Crystal; Space group; Case; Functional; Remark; Result
amorphous In-Ga-Zn oxide (In:Ga:Zn = 2:1:1); -; "O atom (bonded to 1 In, 1 Ga and 1 Zn; 3.29 Å from the defect) at interstitial H (charge -1; as H on metal; nearest metals In at 1.7 Å, Zn at 2.3 Å, Ga at 3.0 Å, In at 3.4 Å and In at 3.4 Å)"; LAK on r2SCAN geometries; "such values missed their lab check; a learned potential made the glass; usually not the lowest form at this charge"; NQCC C_Q for ¹⁷O 4.77 MHz
alpha-Al2O3; R-3c, #167; Al-site Ni, q = +1, n_def = 1 × 10²⁰ cm⁻³, no scattering by free carriers; r2SCAN + T-matrix and Boltzmann transport; this method missed its lab check on dopants that give free carriers; "average mass-only phonon-defect scattering rate at 2 THz 0.11 ns⁻¹; average mass-only phonon-defect scattering rate at 3 THz 0.68 ns⁻¹; average mass-only phonon-defect scattering rate at 4 THz 3.0 ns⁻¹; average mass-only phonon-defect scattering rate at 6 THz 52 ns⁻¹; average mass-only phonon-defect scattering rate at 8 THz 78 ns⁻¹; average mass-only phonon-defect scattering rate at 12 THz 35 ns⁻¹"
gas-phase dissociative ionization e⁻ + InMeCl2 → InMeCl⁺ + Cl + 2 e⁻; -; -; ωB97M-V//ωB97X-D3(BJ); not checked against measurements; thermochemical threshold at 0 K 10.89 eV
Si dangling bond backed by two Si and one O near the SiO2/Si0.75Ge0.25(001) interface, with the Si0.75Ge0.25 strained to Si; -; 0.7 Å into the Si0.75Ge0.25 from interface 2, total charge -1, reaction: Si-H + H in a bond of the channel → bare Si + H2; HSE; "one path at one site in one model; the bonds that change differ from those named; this method missed its lab check"; forward reaction barrier 1.05 eV
(Ca, Ta)-codoped w-AlN with Ca on 25% and Ta on 12.5% of cation sites; -; zero pressure, one Al30Ca12Ta6N48 SQS; HSE; the same calculation in r2SCAN+rVV10 missed its lab check; squared thickness-mode coupling factor k_t² 17.9 %
Cu; Fm-3m, #225; freestanding 1.07-nm-thick (100)-oriented thin film, number of atomic layers N = 6; RPBE on rescaled r2SCAN geometries; -; N(EF) 0.347 states/(eV atom)
the reaction cyclo[CH(SiI3)CHCHCHCH]* → cyclo[CH(SiI2)CHCHCHCH]* + I* on Ni/Si-terminated NiSi(111); -; -; r2SCAN+rVV10//rev-vdW-DF2; the same calculation in rev-vdW-DF2 missed its lab check; "Ea from the adsorbed reactant 0.42 eV; saddle-point energy with respect to the gaseous reactant -1.99 eV"
Pca2₁ Hf0.5Zr0.5O2 with 6.25% Be on cation sites, compensated by vacancies on 3.12% of O sites; -; fully relaxed (zero stress), one Hf15Zr15Be2O62 SQS realization, single ferroelectric domain, Voigt axes 1 ∥ long lattice vector and 3 ∥ P counted from fluorite; LDA; not checked against measurements; "elastic stiffness constant C44 72 GPa; elastic stiffness constant C55 71 GPa; elastic stiffness constant C66 95 GPa"
splitting of the germanium–hydrogen bond of Ge(SiH3)F2–H (a cluster mimicking SiGe) by the OH⁻ anion in water; -; microsolvated by 3 extra waters, 1 mol/L etchant, associative route; ωB97M-V/SMD//B3LYP-D4; this method missed its lab check; "Gibbs free energy at 25 °C of adduct intermediate Int1 referenced to the infinitely separated reactants -51.4 kJ/mol; relative Gibbs energy ΔG of INT2 (bond cleaved, incoming group bound to the central atom, 25 °C, separated reactants as zero) 74.7 kJ/mol; G_rel of the 3rd TS (H transfer, T = 25 °C, zero at separated reactants) 76.8 kJ/mol; free energy of the product complex with respect to the isolated reactants at 25 °C -75.8 kJ/mol"
gas-phase reaction InMe2(NMe2) → InMe2 + NMe2; -; -; PBE0-D3(BJ); -; "initial-state In-N bond length for the ligand that is lost 2.035 Å; Wiberg-Mayer bond order to the leaving group (total) 0.92; compliance-based force constant of the bond that breaks 273 N/m; total Bader charge of the departing ligand in the reactant complex -0.56 e; non-ZPE-corrected dissociation energy to fragments in their unrelaxed geometries 270 kJ/mol"
half-Heusler MgAuSn; F-43m, #216; geometry optimized at the r²SCAN level; LAK; -; ρ₀ × λ, isotropic constant electron mean free path 11.9 ×10⁻¹⁶ Ω m²
O-site N in amorphous Ga-Zn mixed oxide ([Ga]:[Zn] = 1:5); -; O site originally coordinated by Ga (1.82 Å) and three Zn (1.94, 2.07 and 2.11 Å); HSE06 (relaxed in HSE06); "a learned potential made the glass; not checked against measurements, and a related check on crystals missed; one site in one model; includes a lasting rearrangement of the glass"; effective correlation energy U -0.44 eV
amorphous SiO2 containing one OH for every six silicon atoms (simulated as Si36O75H6); -; reaction Si-O + HF → Si-F + H-O of one molecule with one Si-O bond, one representative site, d(Si–O) = 1.61 Å, ∠Si–O–Si = 156°, attacked Si bound to 4 O, leaving O to 2 Si; rev-vdW-DF2 on r2SCAN+rVV10 geometries; "barely checked against measurements; the glass is a bond-switching model; probably about 0.2 eV too low, to judge by coupled cluster on molecules; the attacked bond doesn't fully break"; "reaction barrier measured from the free molecule and the empty glass 1.05 eV; reaction barrier measured from the molecule's most stable state beside the bond 1.15 eV"
CH2NH* → CH2* + NH* over the Si-terminated (011) facet of PtSi (b < a < c); -; -; r2SCAN+rVV10//rev-vdW-DF2; "not checked against measurements; the surface itself rearranges"; reaction energy E_rxn, non-interacting separate adsorbates 0.75 eV
the reaction Ni(dmap)2* + O* → Ni(CH3N(CH2)CH2CH(CH3)O)(dmap)* + OH* on Ni(111); -; dmap: 1-dimethylamino-2-propoxide; harmonic transition-state theory on r2SCAN+rVV10//rev-vdW-DF2; "the same calculation in rev-vdW-DF2 missed its lab check on barriers; its magnetic state may differ from rev-vdW-DF2's"; log10(k_rev/s⁻¹) at 300 °C, per site at unit coverages -0.7
GaAs (F-43m) with Ge on 3.7% of the Ga sites (8.1×10²⁰ cm⁻³); -; periodic array of neutral dopants, at the undoped r2SCAN lattice, no spin-orbit coupling; HSE06 on r2SCAN geometries; "not checked against measurements; one dopant per cell can't show mixed charge states"; free electrons per dopant 1